{"formula": "β-Ga2O3", "sg": "C2/m", "case": "Ca on Ga's site next to Li on Ga's site, in its lowest form at each charge", "xc": "DD-r2SCAN", "remark": "the supercell may bias an open shell's anisotropy; not checked against measurements", "dE_f/dε for biaxial strain in the (001) plane, tension positive, q = 0 [meV/%]": -296, "dE_f/dε (uniaxial stress ∥ [100], tensile ε > 0, q = 0) [meV/%]": -97}
{"formula": "alpha-quartz SiO2", "sg": "P3221", "case": "Zr on Si's site next to interstitial F, charge 0, spin 1/2, about C1 symmetry, nucleus: Si with 4 O at 1.61 to 1.63 Å, 3.53 Å from the atom with the most spin", "xc": "DD-PBE0 on HSE06 geometries", "remark": "the isotropic part lacks core polarization", "isotropic HFCC of ²⁹Si [MHz]": -0.07, "anisotropic part b of the silicon-29 hyperfine interaction (where A∥ = a + 2b) [MHz]": -0.36}
{"formula": "Ge(111) with 100% of its topmost atoms present as Ge–H (one H each)", "case": "band of the umbrella of CH3 bonded to N (mixed with the antisymmetric deformation of CH3 bonded to N; 6 modes per cell) at the reacting site after the step Ge-H* + Hf(NMe2)4 → Ge-Hf(NMe2)3* + HNMe2, A_cell = 1.2 nm²", "xc": "rev-vdW-DF2", "remark": "not checked against measurements; the product may have lower forms", "infrared band strength per cell for out-of-plane polarisation [km/mol]": 7.1}
{"formula": "one adsorbed Zn atom on an Ta(100) substrate", "xc": "r2SCAN+rVV10", "remark": "this method missed its lab check on metal adatoms", "adsorption energy relative to the free atom (negative = bound) [eV]": -1.948}
{"formula": "aqueous cleavage of the Si-Si bond of SiH(OSiH3)(SiH3)-SiH3 (a cluster model of silicon's native oxide) by HF2⁻ with NH4⁺", "case": "3 more waters included explicitly, 1 mol dm⁻³ etchant with its components already associated, proceeds associatively", "xc": "r2SCAN-D4/SMD//B3LYP-D4", "remark": "this method missed its lab check; the change with temperature is unreliable; B3LYP-D4 and ωB97M-V disagree, so the saddle may be misplaced", "log10 of the per-bond transition state theory rate in s⁻¹ at 80 °C with 1 M preformed etchant complex": -0.9}
{"formula": "2H-MoS2 (P63/mmc) with Se on 2.08% of the S sites (7.7×10²⁰ cm⁻³)", "case": "bulk layered crystal, periodic array of neutral dopants, at the undoped r2SCAN+rVV10 lattice, no spin-orbit coupling", "xc": "r2SCAN on r2SCAN+rVV10 geometries", "remark": "not checked against measurements", "EC,K − E_CBM (undoped host) [eV]": 0.064, "change upon doping in the energy offset of the K conduction valley from the CBM [eV]": 0.020}
{"formula": "amorphous In-Ga-Zn-O (In:Ga:Zn = 1:3:6)", "case": "O atom (bonded to 1 Ga and 3 Zn; 3.13 Å from the defect) at an O vacancy holding two H (charge 0; as two H on metals; the missing O was bonded to 4 Zn; nearest metals Zn at 1.8 Å, Zn at 2.1 Å, Zn at 2.4 Å, Zn at 2.8 Å and Ga at 3.4 Å)", "xc": "r²SCAN", "remark": "such values missed their lab check; a learned potential made the glass", "¹⁷O quadrupolar coupling constant C_Q [MHz]": 2.74, "quadrupolar asymmetry parameter ηQ": 0.37}
{"formula": "C on O's site with added H near the interface of amorphous Al2O3 on amorphous InGaZn4O7", "case": "0.3 Å into the amorphous Al2O3 from interface 1", "xc": "HSE06", "remark": "one site in one model; this method missed its lab check", "isotropic part of the C-13 hyperfine tensor on the atom with the most spin, charge state +4 [MHz]": 141.8}